First-principles data

formula & case & functional & remark & result \\
\hline
reaction Ru(EtCp)(dmpd)* → Ru(EtCp)* + dmpd* on Ru(10-15) precovered with 5.9 CO per nm² & 1.69 nm² cell, dmpd: 2,4-dimethylpentadienyl & rev-vdW-DF2 & this method missed its lab check on clean surfaces' barriers; the barrier may be too high, as the path starts above the reactants' lowest state; only an estimate, as no saddle converged & activation barrier from the adsorbed reactant 0.57 eV \\
the reaction Ir(MeCp)(chd)* → Ir(chd)* + (MeCp)* on Ir(211) precovered with 1.6 (MeCp) per nm² & 1.82 nm² cell, chd: 1,3-cyclohexadiene & rev-vdW-DF2 & this method missed its lab check on clean surfaces' barriers; an adsorbate's ring lies on the surface, and has nearly left its metal & activation barrier from the adsorbed reactant 0.51 eV \\
reaction HfH(cyclo[CCHCHCHCH])(NH)* → HfH(cyclo[CCHCHCHCH])* + NH* on Hf/N-terminated HfN(100) & - & r²SCAN+rVV10//rev-vdW-DF2 & the same calculation in rev-vdW-DF2 missed its lab check & activation barrier from the adsorbed reactant 2.20 eV \\
the reaction CH3OH* → CH3O* + H* on Mo(110) precovered with 1.1 PhMe per nm² & 1.75 nm² cell & RPBE//rev-vdW-DF2 & - & activation barrier from the adsorbed reactant 0.40 eV; reverse activation barrier from the separately adsorbed products 1.70 eV \\
reaction Mo((CH3)3CN)2(N(CH3)2)2* → Mo((CH3)3CN)2(N(CH3)2)* + N(CH3)2* on Si-terminated tetragonal MoSi2(112) precovered with 4.8 H per nm² & slab cell with a surface area of 1.65 nm² & RPBE//rev-vdW-DF2 & the reactant is unbound in this method, so this means little & activation barrier from the adsorbed reactant 0.23 eV \\
the reaction Rh(C2H4)2(Cp)* → Rh(C2H4)(Cp)* + C2H4* on Rh(211) precovered with 11.2 H per nm² & 1.78 nm² cell & r²SCAN+rVV10//rev-vdW-DF2 & the same calculation in rev-vdW-DF2 missed its lab check on clean surfaces' barriers; an adsorbate's ring lies on the surface, and has nearly left its metal; an adsorbed state may be short-lived; the slab's lower magnetic state isn't used; further bonds break past the saddle & activation barrier from the adsorbed reactant 0.01 eV \\
Co(CH₂CHCH₂)(CO)₃_ad → Co(CO)₃_ad + CH₂CHCH₂_ad on H-precovered CoSi₂(111) (Si-term., 8.1 H_ad/nm²) & slab cell with a surface area of 1.49 nm² & rev-vdW-DF2 & this method missed its lab check on clean surfaces' barriers; the layer has a lower arrangement that the search missed; a lower path may have been missed & activation barrier from the adsorbed reactant 0.52 eV \\
the reaction Al(hfac)* → Al* + hfac* on Al/Cu-terminated θ-CuAl2(101) & hfac: hexafluoroacetylacetonate & rev-vdW-DF2 & this method missed its lab check; a much lower path may exist & activation barrier from the adsorbed reactant 1.30 eV \\
reaction Al(CH₃CH(CH₂)CH₃)2(EtCp)* → Al(CH₃CH(CH₂)CH₃)2* + (EtCp)* on Al-terminated NiAl(100) & - & optB88-vdW//rev-vdW-DF2 & the same calculation in rev-vdW-DF2 missed its lab check; a bond is so stretched that an adsorbate may be little more than its pieces; an adsorbate's ring lies on the surface, and has nearly left its metal; the path may not begin at the reactant's pose; further bonds break past the saddle & activation barrier from the adsorbed reactant 0.67 eV \\
reaction AlH2(EtCp)* → AlH(EtCp)* + H* on Al/Ru-terminated RuAl(110) & - & optB88-vdW//rev-vdW-DF2 & the same calculation in rev-vdW-DF2 missed its lab check; an adsorbate's ring lies on the surface, and has nearly left its metal; the top lies below the separated reactants or products & activation barrier from the adsorbed reactant 0.05 eV \\
the reaction SiCl4* → SiCl3* + Cl* on Co/Si-terminated CoSi(100) precovered with 1.3 iPr-amd per nm² & 1.56 nm² cell, iPr-amd: N,N'-diisopropylacetamidinate & r²SCAN+rVV10//rev-vdW-DF2 & the same calculation in rev-vdW-DF2 missed its lab check on clean surfaces' barriers; DFT didn't follow the whole path; the slab's lower magnetic state isn't used & activation barrier from the adsorbed reactant 0.56 eV \\
reaction Al(hfac)* → Al* + hfac* on Al/Cu-terminated η2-CuAl(001) (axes b < c < a) & hfac: hexafluoroacetylacetonate & RPBE//rev-vdW-DF2 & the barrier may be too low, as DFT didn't follow the whole path & activation barrier from the adsorbed reactant 1.41 eV \\